the gas-phase reaction W(NEt2)6 → WH(NEt2)5 + EtN=CHMe by transition-state theory on r2SCAN-D4//PBE0-D3(BJ) (remark: not checked against measurements) → log10 of the high-pressure-limit rate constant in s⁻¹ at 200 °C -10.1, log10 of the high-pressure-limit rate constant in s⁻¹ at 300 °C -6.0, log10 of the high-pressure-limit rate constant in s⁻¹ at 400 °C -3.0
peroxide defect (q = +2) formed by hole self-trapping in amorphous Ga-Zn oxide with Ga:Zn = 2:1, on atoms within a few Å of an O site at the VBM, initial O–Zn bond lengths 1.86, 1.87 and 1.90 Å by DD-PBE0 (remark: a learned potential made the glass; not checked against measurements, and a related check on crystals missed; one site in one model) → (2+/0) charge transition level below the CBM 2.97 eV, (2+/0) charge transition level above the VBM 1.20 eV
isolated slab with 5 metal-atom layers built from bulk P42/nmc HfO₂ in the (101) orientation, planes indexed using lattice constants 3.6, 3.6, 5.2 Å, after adsorption of 1 HF on each face of the 45 Å² cell by r2SCAN+rVV10 (remark: not checked against measurements) → surface energy per unit area (mean of both faces, relative to the crystal and free HF at 0 K) 0.67 J/m², energy with respect to the bulk monoclinic (P21/c) phase and isolated HF at 0 K 314.2 meV per cation, bulk energy difference ΔE, parent phase minus monoclinic (P21/c) phase 127.8 meV per cation, energy of adsorption on the initially bare film, per HF (negative when energetically favoured) -2.480 eV
amorphous Si₃N₄ with surface densities of 4.3 NH₂ and 4.3 NH per nm², reaction [C5H7O2]* + HfCp2Cl2 → Cl* + [C5H7O2]Hf(C5H5)2Cl (HfCp2Cl2 = dichlorobis(cyclopentadienyl)hafnium) at a full inhibitor layer of acetylacetone (enol) (bound by Hacac + NH2* → C5H7O2* + NH3; 3.4 per nm²), less one molecule per cell,, 1.16 nm² periodic slab, gas held at 10 Pa by transition-state theory on r2SCAN+rVV10 (remark: not checked against measurements; a higher saddle may lie on the way; a spectator ligand has slipped on or left its metal; from a constrained structure, not a true saddle; its edge-sharing tetrahedra may be unusually reactive; one patch of a glass that a learned potential made; the slab has a lower form; with estimated vibrations) → log10 of the net turnover frequency in s⁻¹ at 150 °C, neglecting competing reactions -36.5, log10 of the net turnover frequency in s⁻¹ at 250 °C, neglecting competing reactions -30.0, log10 of the net turnover frequency in s⁻¹ at 350 °C, neglecting competing reactions -25.5
amorphous In-Ga-Zn oxide (In:Ga:Zn = 2:1:2), Zn atom (bonded to 4 O at 1.93 to 2.09 Å), defect-free, quenched sample 4 by r2SCAN with semicore states (remark: such values missed their lab check; a learned potential made the glass) → ⁶⁷Zn quadrupolar coupling constant C_Q -28.2 MHz
SiCl₂N(CH₃)₂_ads → N(CH₃)₂_ads + SiCl₂_ads step on the Ru/Si-terminated surface of CsCl-type RuSi(110) by harmonic transition-state theory on optB88-vdW//rev-vdW-DF2 (remark: the same calculation in rev-vdW-DF2 missed its lab check on barriers) → log10 k_f(200 °C) in s⁻¹ 4.9, log10 k_f(300 °C) in s⁻¹ 6.5, log10 k_f(400 °C) in s⁻¹ 7.6, log10 of the reverse rate constant in s⁻¹ at 300 °C, per site at unit coverages 11.4
zinc blende SiGe, Rh_Si, ordered alloy, ground-state structure in each charge state by HSE06 (remark: the same atoms are lower as another defect; not checked against measurements) → V_rel (q = 0) -1.5 Å³, lowest (most negative or least positive) strain derivative of the formation energy among defect orientations, (001) biaxial tension, q = 0 -30 meV/%, max. slope of formation energy vs. (001) biaxial tensile strain across orientational variants of the defect, charge 0 30 meV/%, dE_f/dε for uniaxial stress ∥ [110] (ε > 0 in tension, q = 0, min. over orientations) -61 meV/%, maximum ∂E_form/∂ε over orientations, uniaxial tension along [110] with lateral relaxation, charge state 0 32 meV/%
electron-impact fragmentation of W(O)H₂ gas into a rearranged WH₂⁺ cation and the atomic anion O⁻ by ωB97M-V//ωB97X-D3(BJ) (remark: not checked against measurements) → thermochemical reaction threshold ΔE(0 K) 14.38 eV
beta-ZrSi, axis convention c < a < b by RPBE + Boltzmann transport with electron-phonon scattering (remark: the same calculation in r2SCAN missed its lab check) → phonon-limited electrical resistivity along a at 295 K 15.2 μΩ-cm, electron-phonon resistivity at 295 K along [010] 14.7 μΩ-cm, ρ_c(295 K), phonon-limited 11.5 μΩ-cm, electron-phonon resistivity ρ_e-ph at 295 K (inverse of the orientationally averaged conductivity) 13.6 μΩ-cm, EMFP at 295 K (ρλ product / phonon-limited resistivity) 17.5 nm
monoclinic Ga1 In1 O4 Zn1 in P2/m, Hᵢ-V_Zn complex, Ga and Zn ordered in rows, charge -1, atom: Ga with 5 O at 1.87 to 2.02 Å, 3.1 Å from the defect by r2SCAN ΔSCF (remark: such values missed their lab check, which had only other elements) → Ga 2p BE shift vs. pristine crystal -0.62 eV, initial-state term of ΔE_B(Ga 2p) (defective minus perfect crystal) -0.63 eV, screening contribution to the Ga 2p binding-energy shift with respect to the pristine crystal 0.01 eV
the gas-phase reaction SeH(OiPr) → SeH2 + Me2CO by ωB97M(2)//PBE0-D3(BJ) (remark: not checked against measurements) → enthalpy change of the reaction at 298 K -53.1 kJ mol⁻¹
trigonal Al3 Pt2 in P3̄m1, Al_Pt by PBEsol + dilute-defect thermodynamics (remark: not checked against measurements) → low-T effective defect formation energy, E_f^eff, for the on-stoichiometry crystal 1.69 eV
diamond cubic Si in Fd-3m, Cr on Si's site by r2SCAN → number of unpaired electrons in the 0 charge state 2, number of unpaired electrons in the -1 charge state 3, Cr site-projected magnetic moment inside the PAW augmentation sphere, defect charge 0 2.57 μB, Cr site-projected magnetic moment inside the PAW augmentation sphere, defect charge -1 2.78 μB
an isolated pair of neutral He and N atoms, lowest electronic state found, spin-unrestricted by scalar-relativistic LDA (remark: unlike r2SCAN's) → number of spin-up minus spin-down electrons with the atoms 1.3 Å apart 1
the gas-phase dissociative electron attachment e⁻ + MoCpH2 → MoH2 + Cp⁻ by r2SCAN-D4//ωB97X-D3(BJ) (remark: not checked against measurements) → thermochemical reaction threshold ΔE(0 K) 1.54 eV
reaction Rh(acac)(CO)2* → Rh(acac)(CO)* + CO* on Rh(111) precovered with 5.1 O per nm², 1.57 nm² cell, acac: acetylacetonate by harmonic transition-state theory on RPBE//rev-vdW-DF2 (remark: may be too fast, as any rise to the separated fragments isn't counted; the reactant is unbound in this method, so this means little) → log10 k_f(200 °C) in s⁻¹ 8.2, log10 k_f(300 °C) in s⁻¹ 9.1, log10 k_f(400 °C) in s⁻¹ 9.7
amorphous SiO₂ with 4.1×10¹⁴ OH/cm², reaction [C4H9O3P]H* + RuO4 → [C4H9O3P]ORuO2(OH)* at a full inhibitor layer of butylphosphonic acid (bound by BuPO3H2 + OH* → PC4H10O3* + H2O; 3.4 per nm²), less one molecule per cell,, 1.45 nm² periodic slab, gas held at 10 Pa by transition-state theory on rev-vdW-DF2//r2SCAN+rVV10 (remark: not checked against measurements; one patch of a glass that a learned potential made; the slab has a lower form; with estimated vibrations) → Arrhenius activation energy E_a with the adsorbed state as initial state, T = 250 °C 0.96 eV, log10 of the rate constant from the adsorbed state in s⁻¹ at 250 °C 2.8, common logarithm of the rate coefficient for the reverse process (per second) at 250 °C -1.5, log10 of the probability of reaction per gas-surface collision at 250 °C -9.3
rutile GeO₂ in P4₂/mnm, Fᵢ, μ_i = μ_i(pure element) for every species by rev-vdW-DF2 with HSE06 band edges (remark: a lower state may be missing; not checked against measurements) → ΔH_f (E_F = E_VBM + E_g/2) 2.73 eV, energetically most favorable charge state, Fermi level halfway between VBM and CBM 1 e
gas-phase dissociative ionization e⁻ + TaCl(NMe2) → TaCl⁺ + NMe2 + 2 e⁻ by r2SCAN-D4//ωB97X-D3(BJ) (remark: not checked against measurements; a ground state's spin is unsure) → thermochemical reaction threshold ΔE(0 K) 11.61 eV
isolated neutral Zr–Lu diatomic system, collision treated classically, repulsive wall only, lowest state found, as a function of relative translational energy by scalar-relativistic LDA (remark: not checked against measurements) → momentum-transfer cross section at 100 eV 4.80 Å², momentum-transfer cross section at 300 eV 3.15 Å², momentum-transfer cross section at 1000 eV 1.82 Å², momentum-transfer cross section at 3000 eV 1.02 Å²
CH2 adsorbed on Si-terminated NbSi2(10-12) by rev-vdW-DF2 → minimum bond length from adsorbed-species carbon to surface silicon 1.91 Å, minimum bond length from adsorbed-species carbon to surface niobium 2.52 Å, minimum bond length from adsorbed-species hydrogen to surface niobium 2.22 Å, d_max(C-H) within the adsorbate 1.14 Å
amorphous InGaZnO_x (In/Ga/Zn molar ratio 3/1/2), Zn atom (bonded to 4 O; 3.58 Å from the defect) at interstitial H (charge -1; as H on metal; nearest metals Ga at 1.6 Å, In at 2.2 Å, Zn at 3.2 Å, Zn at 3.3 Å and Zn at 3.3 Å) by HSE06 on r2SCAN geometries (remark: such values missed their lab check; a learned potential made the glass; usually not the lowest form at this charge) → ⁶⁷Zn quadrupolar coupling constant C_Q -28.8 MHz
Ge(110) with H termination away from the reaction site, reaction Ge2H6(g) → GeH3* + GeH3* (dissociative adsorption) at two bonded surface atoms (bare Ge and bare Ge), 1.36 nm² surface cell by HSE06-D3(BJ)//r2SCAN+rVV10 with a ωB97M-V cluster correction (remark: r2SCAN+rVV10 missed its lab check on barriers) → forward reaction barrier from the adsorbed state 0.95 eV, E_TS − E(separated reactants) 0.42 eV, effective energy barrier (largest climb from any state to any later state on the path) 0.95 eV
the reaction Ru(dmbd)(CO)3* → Ru(CO)3* + dmbd* on Ru(0001), dmbd: 2,3-dimethylbutadiene by optB88-vdW//rev-vdW-DF2 (remark: this method puts whole depositions too far uphill; a ligand is bound by another atom than usual) → reaction energy for separately adsorbed reactants and products -0.34 eV